Simulation summary

| Crystal | Space group | Case | Method | Remark | Mean electron effective mass [m_e] | expt. |
|---|---|---|---|---|---|---|
| alpha-Rh2O3 | - | - | r²SCAN+D3(BJ) | - | 2.77 | - |
| ZrTeO4 | Cmmm | - | GGA-PBE | - | 0.43 | - |
| TiGeO4 | Pmn2_1 | - | GGA-PBEsol | - | 0.65 | - |
| LaSi2TaO8 | I-4m2 | - | PW91 | doubtful | 2.25 | - |
| ordered Ge1.5Si1.5N4 | C2 | under uniaxial strain of -1% in the [001] direction | GGA-PBEsol | - | 0.38 | - |
| SnGeBi4Te8 | - | sheet, +2.4% biaxial strain in its plane | GGA-PBEsol | - | 0.10 | - |
| ordered AlSe0.5S0.5 | P-6m2 | - | PBE+D3(BJ) | - | 0.50 | - |
| brownmillerite Sr2In2O5 | Ima2 | +1.6% uniaxial strain along [100], other dimensions held | r2SCAN meta-GGA | - | 0.31 | - |
| ScAlO3 | R3 | - | DFT-LDA | doubtful: the k-points may have missed a band edge, or a crossing of bands | 3.56 | - |
| CdGeO2 | P4/nmm | in the CdSnO2 lattice | rev-vdW-DF2 | - | 0.62 | - |
| ordered Ga0.4Al0.6N | R3m | strained +4.5% in shear between [11-20] and [1-100] | GGA-PBEsol | - | 0.24 | - |
| HfZr3O8 | R-3m | - | GGA-PBE | - | 0.83 | - |
| BaPbZr2O6 | Pmm2 | - | GGA-PBEsol | - | 0.67 | - |
| rhombohedral Al4C3 | - | - | PBE+D3 | - | 0.34 | - |
| Cu2TaNbO6 | R3 | - | PBE+U | - | 0.67 | - |
| 4H-SiC | - | (0001) biaxial strain, ε_∥ = -3.6%, ε_⊥ = 0 | r2SCAN meta-GGA | - | 0.34 | unstrained SiC (4H, P63mc): electron mass = 0.36 m_e (300 K) |